{"compound": "near-interface regular Ga–O bond, a-Al2O3 on a-In3GaZn2O8", "system": "0.4 Å into the amorphous Al2O3 from interface 1, total charge 0, reaction: Ga-O + HF → Ga-F + H-O", "method": "r²SCAN+rVV10", "remark": "one path at one site in one model; the end is hardly a minimum; not checked against measurements", "energy of the reaction-path end point relative to the neutral site and HF at infinite separation [eV]": -0.01}
{"compound": "regular Ge-O bond near the interface of GeO2 on Ge(001)", "system": "1.4 Å into the amorphous GeO2 from interface 1, total charge 0, reaction: Ge-O + HF → Ge-F + H-O", "method": "RPBE", "remark": "one path at one site in one model; may include a change elsewhere in the stack; the bonds that change differ from those named; not checked against measurements", "energy of the reaction-path end point relative to the neutral site and HF at infinite separation [eV]": 0.36}
{"compound": "a regular Hf-O bond near the interface of amorphous HfO2 on amorphous InGa3Zn2O8", "system": "1.6 Å into the amorphous HfO2 from interface 2, total charge 0, reaction: Hf-O + HF → Hf-F + H-O", "method": "r²SCAN+rVV10", "remark": "one path at one site in one model; not checked against measurements", "energy of the reaction-path end point relative to the neutral site and HF at infinite separation [eV]": -0.74}